Fe3NbV2(PO4)6 (space group R3)
functional: r²SCAN+U
field gradient Vzz (Nb): -1.33 ×10²¹ V/m²
field gradient's asymmetry (Nb): 0.00
quadrupole coupling size (Nb): 10.3 MHz
highest NQR line (Nb): 1.72 MHz

La$_3$PSb$_2$ (space group Fddd)
functional: r²SCAN+rVV10
field gradient Vzz (P): 0.27 ×10²¹ V/m²
field gradient's asymmetry (P): 0.81

Nb$_2$RuV (space group P4/mmm)
functional: r2SCAN
field gradient Vzz (Nb): -0.60 ×10²¹ V/m²
field gradient's asymmetry (Nb): 0.00
quadrupole coupling size (Nb): 4.61 MHz
highest NQR line (Nb): 0.768 MHz
field gradient Vzz (V): 3.52 ×10²¹ V/m²
field gradient's asymmetry (V): 0.00

Al$_3$V$_4$W$_2$ (space group P$\bar{1}$)
functional: r2SCAN
field gradient Vzz (W): 17.3 ×10²¹ V/m²
field gradient's asymmetry (W): 0.30

RuCuZn6 (space group Cmmm)
functional: r2SCAN
field gradient Vzz (Ru): -3.25 ×10²¹ V/m²
field gradient's asymmetry (Ru): 0.17
quadrupole coupling size (Ru): 36.2 MHz
highest NQR line (Ru): 10.8 MHz
field gradient Vzz (Cu): 2.82 ×10²¹ V/m²
field gradient's asymmetry (Cu): 0.34

P$_4$ThY$_3$ (space group Cmmm)
functional: r2SCAN
field gradient Vzz (Th): 2.45 ×10²¹ V/m²
field gradient's asymmetry (Th): 0.54
quadrupole coupling size (Th): 184 MHz
highest NQR line (Th): 52.6 MHz

AlGa$_{17}$Zn$_{11}$ (space group Cm)
functional: r2SCAN
field gradient Vzz (Al): -0.46 ×10²¹ V/m²
field gradient's asymmetry (Al): 0.46
quadrupole coupling size (Al): 1.62 MHz
highest NQR line (Al): 0.468 MHz

O$_{11}$PbV$_6$ (space group C2/m)
functional: r²SCAN+U
field gradient Vzz (Pb): -2.55 ×10²¹ V/m²
field gradient's asymmetry (Pb): 0.70

ErPS$_4$ (space group I4$_1$/acd)
functional: r2SCAN
field gradient Vzz (P): 0.51 ×10²¹ V/m²
field gradient's asymmetry (P): 0.59

Ga$_2$InTi$_6$ (space group P4$_2$/mnm)
functional: r2SCAN
field gradient Vzz (In): -20.3 ×10²¹ V/m²
field gradient's asymmetry (In): 0.40
quadrupole coupling size (In): 379 MHz
highest NQR line (In): 62.3 MHz
field gradient Vzz (Ga): -2.72 ×10²¹ V/m²
field gradient's asymmetry (Ga): 0.57

Cu$_3$Mg$_2$Pt (space group R$\bar{3}$m)
functional: r2SCAN
field gradient Vzz (Mg): 1.24 ×10²¹ V/m²
field gradient's asymmetry (Mg): 0.00
quadrupole coupling size (Mg): 5.97 MHz
highest NQR line (Mg): 1.79 MHz
field gradient Vzz (Cu): -8.19 ×10²¹ V/m²
field gradient's asymmetry (Cu): 0.24

Fr2MnV2O6Br2 (space group Cmm2)
functional: r²SCAN+U
field gradient Vzz (V): 3.72 ×10²¹ V/m²
field gradient's asymmetry (V): 0.93
quadrupole coupling size (V): 4.68 MHz
highest NQR line (V): 0.909 MHz

AgGa$_2$Mg$_3$Y$_3$ (space group P$\bar{6}$2m)
functional: r2SCAN
field gradient Vzz (Ag): 2.08 ×10²¹ V/m²
field gradient's asymmetry (Ag): 0.00
field gradient Vzz (Ga): -4.21 ×10²¹ V/m²
field gradient's asymmetry (Ga): 0.00
quadrupole coupling size (Ga): 17.4 MHz
highest NQR line (Ga): 8.70 MHz

Na$_4$Pa$_3$ScTe$_8$ (space group R$\bar{3}$m)
functional: r²SCAN+rVV10
field gradient Vzz (Sc): -0.60 ×10²¹ V/m²
field gradient's asymmetry (Sc): 0.00
quadrupole coupling size (Sc): 3.17 MHz
highest NQR line (Sc): 0.680 MHz

hungchaoite (MgB$_4$O$_5$(OH)$_4$·7H$_2$O)
functional: r²SCAN+rVV10
field gradient Vzz (Mg): -0.191 ×10²¹ V/m²
field gradient's asymmetry (Mg): 0.17
quadrupole coupling size (Mg): 0.917 MHz
highest NQR line (Mg): 0.274 MHz

AmNa$_6$O$_6$ (space group R$\bar{3}$)
functional: r2SCAN
field gradient Vzz (Na): -1.78 ×10²¹ V/m²
field gradient's asymmetry (Na): 0.71
quadrupole coupling size (Na): 4.48 MHz
highest NQR line (Na): 2.42 MHz
field gradient Vzz (O): 5.53 ×10²¹ V/m²
field gradient's asymmetry (O): 0.56

Al$_5$Zr (space group Cmmm)
functional: r2SCAN
field gradient Vzz (Zr): -0.54 ×10²¹ V/m²
field gradient's asymmetry (Zr): 0.22
quadrupole coupling size (Zr): 2.30 MHz
highest NQR line (Zr): 0.683 MHz

NaLiRuF6 (space group C2/c)
functional: r2SCAN
field gradient Vzz (Na): 0.44 ×10²¹ V/m²
field gradient's asymmetry (Na): 0.37
quadrupole coupling size (Na): 1.11 MHz
highest NQR line (Na): 0.566 MHz
field gradient Vzz (Li): -0.052 ×10²¹ V/m²
field gradient's asymmetry (Li): 0.33

Au$_2$CuGa (space group Amm2)
functional: r2SCAN
field gradient Vzz (Cu): -1.06 ×10²¹ V/m²
field gradient's asymmetry (Cu): 0.66
quadrupole coupling size (Cu): 5.63 MHz
highest NQR line (Cu): 3.01 MHz
field gradient Vzz (Ga): -3.55 ×10²¹ V/m²
field gradient's asymmetry (Ga): 0.89

Ba3In2(PO4)4 (space group P21/c)
functional: r2SCAN
field gradient Vzz (In): -2.70 ×10²¹ V/m²
field gradient's asymmetry (In): 0.75
quadrupole coupling size (In): 50.4 MHz
highest NQR line (In): 8.01 MHz

La$_4$N$_4$OSr (space group I4/m)
functional: r2SCAN
field gradient Vzz (Sr): 2.58 ×10²¹ V/m²
field gradient's asymmetry (Sr): 0.00
quadrupole coupling size (Sr): 19.0 MHz
highest NQR line (Sr): 3.17 MHz
field gradient Vzz (La): 9.47 ×10²¹ V/m²
field gradient's asymmetry (La): 0.55

F$_5$Sr$_2$ (space group Ibam)
functional: r2SCAN
field gradient Vzz (Sr): 3.60 ×10²¹ V/m²
field gradient's asymmetry (Sr): 0.30
quadrupole coupling size (Sr): 26.6 MHz
highest NQR line (Sr): 4.40 MHz

LaPtGa (space group Pnma)
functional: r2SCAN
field gradient Vzz (La): 5.80 ×10²¹ V/m²
field gradient's asymmetry (La): 0.49
quadrupole coupling size (La): 28.9 MHz
highest NQR line (La): 6.04 MHz
field gradient Vzz (Ga): 4.72 ×10²¹ V/m²
field gradient's asymmetry (Ga): 0.59

C$_{20}$H$_{16}$F$_2$Ge (space group Cc)
functional: r²SCAN+rVV10
field gradient Vzz (Ge): 5.97 ×10²¹ V/m²
field gradient's asymmetry (Ge): 0.13
quadrupole coupling size (Ge): 28.3 MHz
highest NQR line (Ge): 4.71 MHz

CaCu$_2$GeSe$_4$ (space group I$\bar{4}$2m)
functional: r2SCAN
field gradient Vzz (Ca): 2.85 ×10²¹ V/m²
field gradient's asymmetry (Ca): 0.00
quadrupole coupling size (Ca): 2.81 MHz
highest NQR line (Ca): 0.603 MHz
field gradient Vzz (Cu): 1.76 ×10²¹ V/m²
field gradient's asymmetry (Cu): 0.00

C$_4$H$_9$Br$_2$NO$_2$ (space group P2$_1$2$_1$2$_1$)
functional: r²SCAN+rVV10
field gradient Vzz (N): 2.69 ×10²¹ V/m²
field gradient's asymmetry (N): 0.22
quadrupole coupling size (N): 1.33 MHz
highest NQR line (N): 1.07 MHz

C$_{16}$H$_{19}$BrN$_2$O (space group P$\bar{1}$)
functional: r²SCAN+rVV10
field gradient Vzz (O): -14.9 ×10²¹ V/m²
field gradient's asymmetry (O): 0.26
quadrupole coupling size (O): 9.25 MHz
highest NQR line (O): 2.74 MHz
field gradient Vzz (Br): 78.2 ×10²¹ V/m²
field gradient's asymmetry (Br): 0.08

CuNiO$_4$Pt (space group Imma)
functional: r²SCAN+U
field gradient Vzz (Cu): -20.5 ×10²¹ V/m²
field gradient's asymmetry (Cu): 0.02
quadrupole coupling size (Cu): 109 MHz
highest NQR line (Cu): 54.5 MHz
field gradient Vzz (Ni): 1.64 ×10²¹ V/m²
field gradient's asymmetry (Ni): 0.02

ScZnInSn (space group Pmmm)
functional: r2SCAN
field gradient Vzz (Sc): 0.21 ×10²¹ V/m²
field gradient's asymmetry (Sc): 0.10
quadrupole coupling size (Sc): 1.14 MHz
highest NQR line (Sc): 0.243 MHz
field gradient Vzz (Zn): 2.46 ×10²¹ V/m²
field gradient's asymmetry (Zn): 0.72

FeLiPt$_6$ (space group Fm$\bar{3}$m)
functional: r2SCAN
field gradient Vzz (Li): 0.00 ×10²¹ V/m²
field gradient Vzz (Fe): 0.00 ×10²¹ V/m²

Rb2AuTaTe4 (space group Fddd)
functional: r²SCAN+rVV10
field gradient Vzz (Rb): -2.09 ×10²¹ V/m²
field gradient's asymmetry (Rb): 0.43
quadrupole coupling size (Rb): 6.76 MHz
highest NQR line (Rb): 3.48 MHz
field gradient Vzz (Ta): -5.90 ×10²¹ V/m²
field gradient's asymmetry (Ta): 0.83

CuRh$_3$Zr$_8$ (space group P4/mmm)
functional: r2SCAN
field gradient Vzz (Cu): -4.27 ×10²¹ V/m²
field gradient's asymmetry (Cu): 0.00
quadrupole coupling size (Cu): 22.7 MHz
highest NQR line (Cu): 11.4 MHz